DFT results

We ran ωB97M-V//PBE0-D3(BJ) on the gas-phase reaction Mo(NMe2)4 + NH3 → Mo(NH2)(NMe2)3 + HNMe2 (remark: not checked against measurements; the barrier from the reactants' complex may be much higher) and found that its activation enthalpy at 298 K (one step, from separated reactants) is 51.8 kJ/mol, its Gibbs energy of activation at 298 K and 1 bar (one step, from separated reactants) is 100 kJ/mol, its Gibbs energy of activation at 500 K and 1 bar (one step, from separated reactants) is 132 kJ/mol and its Gibbs energy of activation at 700 K and 1 bar (one step, from separated reactants) is 163 kJ/mol.
We ran ωB97X-D3(BJ) on the product-side complex on the gas-phase ligand-exchange pathway from NbI₅ + AlCl₃ to NbClI₄ + AlCl₂I (singlet) and found that its entropy at 298 K and 1 bar relative to the separated reactants is -180.6 J/(mol K), its Nb-Cl distance (additional bond between the two reactants) is 2.63 Å, its Nb-Cl Mayer bond order (additional bond between the two reactants) is 0.56 and its total Hirshfeld charge on the first reactant's atoms is 0.13 e.
When gaseous WH2Cl⁺ (triplet, cation of: chlorodihydridotungsten) is calculated with ωB97M-V//ωB97X-D3(BJ) (remark: the singlet is spin-contaminated, so the true gap is probably about twice this), the electronic energy of the singlet relative to the triplet is 0.32 eV.
When the complex formed by substitutional tin on the silicon site and an oxygen interstitial (Sn(Si)–Oᵢ) in low quartz (silica) (charge +2, spin 1, about C1 symmetry, nucleus: Sn with 5 O at 1.88 to 2.39 Å, part of the defect, 3.42 Å from the atom with the most spin) is calculated with r2SCAN on HSE06 geometries (remark: the isotropic part lacks core polarization), the isotropic ¹¹⁹Sn hyperfine coupling a is 12.6 MHz and the axial ¹¹⁹Sn hyperfine coupling b (A∥ = a + 2b) is -0.70 MHz.
We ran DFT-r2SCAN on an O atom (bonded to 3 In and 1 Zn; 3.21 Å from the defect) at an O vacancy (charge 0; the missing O was bonded to 2 In, 1 Ga and 1 Zn; nearest metals In at 2.0 Å, In at 2.1 Å, Ga at 2.4 Å, Zn at 2.4 Å and In at 3.2 Å) in a-InGaZnO₄ (remark: not checked against measurements; a learned potential made the glass; with the core hole its sign may differ) and found that its initial-state O 1s binding-energy shift (relative to its element's mean in the defect-free film) is -0.34 eV and its initial-state O 1s binding-energy shift (relative to the same atom without the defect) is -0.29 eV.
We ran r2SCAN-D4//ωB97X-D3(BJ) on the gas-phase ion-pair formation e⁻ + GeH3(tBu) → GeH3⁻ + tBu⁺ + e⁻ (remark: not checked against measurements) and found that its thermochemical threshold energy at 0 K is 7.83 eV.
When the gas-phase dissociative electron attachment e⁻ + WO2H(OiPr) → WO2H + OiPr⁻ is calculated with r2SCAN-D4//ωB97X-D3(BJ) (remark: not checked against measurements), the thermochemical threshold energy at 0 K is 3.38 eV.
We ran transition-state theory on optB88-vdW//r2SCAN+rVV10 on the reaction PH2(tBu) → PH(tBu)* + H* (opening one of the surface's Si-Si bonds; PH2(tBu) = (tert-butyl)phosphine) on Si(110):H with one Si–H bond per top-layer atom (1.25 nm² cell, gas at 10 Pa) (remark: r2SCAN+rVV10 missed its lab check on sticking probabilities; the product can fall back, so it assumes a further step that takes 1 s) and found that its log10 of the net rate per site in s⁻¹, ignoring competing reactions (150 °C) is -14.4, its log10 of the net rate per site in s⁻¹, ignoring competing reactions (250 °C) is -13.2, its log10 of the net rate per site in s⁻¹, ignoring competing reactions (350 °C) is -13.1 and its log10 of the net rate per site in s⁻¹, ignoring competing reactions (450 °C) is -13.0.
We ran scalar-relativistic r2SCAN on an isolated pair of neutral Na and Rb atoms (lowest electronic state found, spin-unrestricted) and found that its net number of unpaired spins (0.2 Å apart) is 2, its net number of unpaired spins (0.25 Å apart) is 2, its net number of unpaired spins (0.7 Å apart) is 2, its net number of unpaired spins (0.8 Å apart) is 2, its net number of unpaired spins (0.9 Å apart) is 0.00 and its net number of unpaired spins (1 Å apart) is 0.00.
We ran DD-r2SCAN on an oxygen monovacancy (V(O)) in monoclinic zirconia (P2₁/c, monoclinic) (on the O site with 3 Zr neighbours at a mean 2.09 Å, net spin 0 μB at charge +2 and 1 μB at charge +1) (remark: such barriers missed their lab check, and real ones can be far lower) and found that its Marcus capture barrier (electron capture at charge +2) is 0.15 eV.
When O on N's site beside a vacancy of N in free-standing monolayer h-BN is calculated with DFT-HSE06 (remark: depends on the cell's size; a lower bound, as the guest's own compounds aren't counted; not checked against measurements), the formation energy when neutral (B-rich, with O from O2 gas) is 1.05 eV and the formation energy when neutral (N-rich, with O from O2 gas) is 6.39 eV.
We ran r2SCAN on r2SCAN+rVV10 geometries on the reaction Si-O + HCl → Si-Cl + H-O of one molecule with one Si-O bond in amorphous SiO2 with one OH group to six Si (modelled as Si36O75H6) (lowest found in a search over such bonds) (remark: the same calculation in r2SCAN+rVV10 missed its lab check on reaction energies; the glass is a bond-switching model) and found that its reaction energy (from the free gas and the empty glass, negative if favourable) is 0.03 eV.
We ran DFT-r2SCAN on Cl segregated at the Σ9 (221)[11̄0] symmetric tilt grain boundary in fcc Ir (one solute atom per 0.89 nm²) (remark: this method missed its lab check) and found that its segregation energy from a substitutional site in bulk Ir (negative if bound) (most stable site) is -1.86 eV.
When substitutional carbon on the oxygen site (C(O)) in rutile tin dioxide (P4₂/mnm, tetragonal) (charge +2, atom: Sn with 3 O at 2.02 to 2.32 Å and 1 C at 2.10 Å, 1.2 Å from the defect) is calculated with HSE06 ΔSCF on r2SCAN geometries (remark: such values missed their lab check, which had only other elements), the core-level Sn 3d binding-energy shift (relative to the perfect crystal) is 0.22 eV.
When the complex formed by substitutional tantalum on the hafnium site and hydrogen in an interstitial position (Ta(Hf)–Hᵢ) in monoclinic hafnium oxide (charge 0, C1 symmetry) is calculated with HSE06 at r2SCAN's lattice, the bond length H-Ta (at the defect) is 1.728 Å.
When the reaction of Ru(OH)* with H* forming Ru* and H₂O* on Ru(101̄5) is calculated with harmonic transition-state theory on r2SCAN+rVV10//rev-vdW-DF2 (remark: the same calculation in rev-vdW-DF2 missed its lab check on barriers; the saddle is only one stage's, and another may be higher; DFT didn't follow the whole path), the log10 of the forward rate constant in s⁻¹ (200 °C, per site at unit coverages) is -2.9, the log10 of the forward rate constant in s⁻¹ (300 °C, per site at unit coverages) is 0.0, the log10 of the forward rate constant in s⁻¹ (400 °C, per site at unit coverages) is 2.0 and the log10 of the backward rate constant in s⁻¹ (300 °C, per site at unit coverages) is 7.4.
We ran HSE06 on r2SCAN geometries on an H atom (neighbours Ga at 1.56 Å (which has 3 O), Ga at 1.91 Å (4 O); nearest O at 2.39 and 2.49 Å; H at 2.23 Å) at an O vacancy holding two H (charge 0; as two H on metals; the missing O was bonded to 4 Ga; nearest metals Ga at 1.6 Å, Ga at 2.1 Å, Ga at 2.3 Å, Ga at 2.3 Å and Ga at 3.2 Å) in In-Ga-O in the amorphous phase (In:Ga at. ratio 1:2) (remark: such values missed their lab check, which had only other elements; a learned potential made the glass) and found that its quadrupole coupling C_Q of ²H is 0.099 MHz and its field-gradient asymmetry η is 0.14.
When the gas-phase dissociative electron attachment e⁻ + Sc(SiH3)Cl2 → ScCl2 + SiH3⁻ is calculated with PBE0-D3(BJ)//ωB97X-D3(BJ) (remark: not checked against measurements), the thermochemical threshold energy at 0 K is 1.11 eV.
When the reaction Mo(CO)6 → Mo(CO)5* + CO on amorphous MoO3 with 4.1 OH per nm² (a model of molybdenum's native oxide) (1.46 nm² cell) is calculated with r2SCAN+rVV10 (remark: this method missed its lab check on barriers; from a constrained structure, not a true saddle; one patch of a glass that a learned potential made), the activation barrier (from the adsorbed state) is 1.31 eV and the transition-state energy (relative to the separated reactants) is 0.59 eV.
When monoclinic HfPdGe (P2₁/m, monoclinic) (r2SCAN structure, axes b < a < c) is calculated with HSE06 + Boltzmann transport with a constant mean free path (remark: the same calculation in r2SCAN missed its lab check; so anisotropic that a polycrystal's value can lie far from the mean), the apparent carrier density from the size of the mean Hall coefficient at 295 K is 0.563 ×10²² cm⁻³ and the Hall mobility at 295 K per nm of mean free path is 2.03 cm²/(V s).
When the Σ61 (954)[-111] symmetric tilt grain boundary in fcc Cu is calculated with LAK + Landauer transport (remark: the same calculation in r2SCAN missed its lab check; a lower structure may exist), the specific resistance is 0.139 fΩ m², the mean electron reflection probability is 13.5 % and the Landauer conductance per area is 0.9742 ×10¹⁵ S/m².
We ran r2SCAN-D4//PBE0-D3(BJ) on the gas-phase reaction Si(SiH3)Cl3 → SiCl3 + SiH3 and found that its bond dissociation enthalpy at 298 K is 296.7 kJ/mol.
When the reaction Si-H + NH3 → Si-NH2 + H2 of one molecule with one Si-H bond in amorphous hydrogenated silicon nitride (SiN:H) with 20 atomic percent hydrogen (simulation cell Si₄₄N₆₂H₂₆) (at one 1.48 Å bond picked as typical, with the attacked Si bonded to H at 1.48, N at 1.71, N at 1.75 and N at 1.75 Å, and the leaving H to 1 Si) is calculated with PBE0-D3(BJ) on r2SCAN+rVV10 geometries (remark: the same calculation in r2SCAN+rVV10 missed its lab check on reaction energies; the glass is a bond-switching model), the reaction energy (from the free gas and the empty glass, with the by-product removed to the gas, negative if favourable) is -0.41 eV.
When oxygen vacancy in 2:1:1 amorphous In-Ga-Zn oxide (In:Ga:Zn cation ratio) (171-atom sample no. 5) is calculated with HSE06 (relaxed in HSE06) + transition-state theory with r2SCAN prefactors (remark: a learned potential made the glass; not checked against measurements), the log10 of the defect's diffusivity in cm²/s (at 100 °C, Fermi level at the conduction band minimum, with trapping at charge 0) is -23.5, the log10 of the defect's diffusivity in cm²/s (at 200 °C, Fermi level at the conduction band minimum, with trapping at charge 0) is -18.8, the log10 of the defect's diffusivity in cm²/s (at 300 °C, Fermi level at the conduction band minimum, with trapping at charge 0) is -15.7 and the log10 of the defect's diffusivity in cm²/s (at 400 °C, Fermi level at the conduction band minimum, with trapping at charge 0) is -13.4.